Calculated properties

hexagonal Zr₆GeSb₂ (P6̄2m, #189), P6̄2m configuration, 42% heteroatomic pairs; PET-MAD-S 1.6 (machine-learned potential) (remark: doubtful: a label or description may not fit the structure that was computed); energy difference ΔE with respect to the P6̄2m arrangement having 50% dissimilar-atom pairs: 77.20 meV atom⁻¹
hexagonal Zr₆GeBi₂ (P6̄2c, #190); GGA-PBEsol; energy difference ΔE with respect to the P6̄2m arrangement having 50% dissimilar-atom pairs: 117.6 meV atom⁻¹